## Ba2Pt4InSn [P-3m1, no. 164], V_{Pt}[0] (next to 3 In and 3 Pt), cell size N_atoms = 32
HSE results
average DOS within approximately ±0.4 eV of the Fermi level: 0.375 states/eV per atom

## (010)-oriented Sc2Te3 surface [C2/m, no. 12], 6.1 Å thick layer
GGA-PBEsol results
electron affinity χ: 4.26 eV

## Ba2ScPd4Sb3 [P-4m2, no. 115], V_{Pd}[0] (site 2 of 3), cell size N_atoms = 30
r2SCAN+SOC results
average DOS within approximately ±0.4 eV of the Fermi level: 0.540 states/eV per atom

## MgAgCl3 [R-3, no. 148]
GGA-PBEsol results
volume per atom: 21.6 A^3/atom

## ThOHCl [R-3m], sheet, 3 layers
r2SCAN+D3(BJ) results
electron affinity χ: 3.82 eV

## La2W3O12 [C2/c, no. 15], Ru_{W} (4-fold site), 1 out of 6
HSE results
remark: doubtful
maximum local spin moment: 0.918 Bohr magnetons

## (010)-oriented ordered Rb0.5K0.5C surface [Pnma, no. 62], 14.3 Å thick layer
HISS results
electron affinity χ: 0.64 eV

## sulphotsumoite (Bi3Te2S), Cl_{Te} (6-fold site), 1 out of 12
HSE06+D3(BJ) results
calculated HOMO-LUMO gap: 0.000 eV

## AuAgIn [I4mm], (110) surface, 6.7 Å film
OFR2 results
workfunction: 4.23 eV

## (10-10)-oriented Ba6Pt2Au surface [P-31m, no. 162], 13.7 Å thick layer
GGA-PBEsol results
average DOS within approximately ±0.2 eV of the Fermi level: 0.733 states/eV per atom

## Ba2AgAuAs2 [P-6m2, no. 187]
r²SCAN results
heat of formation: -1.02 eV/atom

## (10-10)-oriented La2Pd6Al surface [P-3m1, no. 164], 19.8 Å thick layer
rMS-RPBEl results
average DOS within approximately ±0.2 eV of the Fermi level: 0.352 states/eV per atom

## ordered Mg0.5Zn0.125Cd0.375S [P1, no. 1]
PET-OMat-S (machine-learned potential) results
shear modulus (VRH average): 19.57 GPa
VRH Young's modulus: 52.52 GPa
highest Gamma-point phonon wavenumber of the calculated cell: 336.0 1/cm
alloy formation enthalpy from the Cm parent compounds MgCdS2 and MgZnS2: 1.999 meV per atom
ν_H: 0.342
polycrystalline longitudinal elastic wave velocity v_l: 4.973 km s⁻¹

## ordered Sc0.25In0.25Ga0.5N [C2/m, no. 12], Cd_{Ga}, 1 out of 8
HSE results
calculated largest energy gap near the Fermi level: 2.370 eV
calculated HOMO-LUMO gap: 0.000 eV

## ScGa2AlO6 [C2/c, no. 15]
r²SCAN results
a-axis length: 9.403 Å
cell length b: 8.901 Å
unit-cell parameter c: 5.216 Å
calculated density: 4.726 g/cc
mean nearest-neighbour (NN) spacing: 1.867 Å
interaxial angle β in the conventional cell: 98.29 degrees

## CN [Pnnm, no. 58], Be_{N}, 1 out of 16
HSE results
substitution energy E_sub: 2.66 eV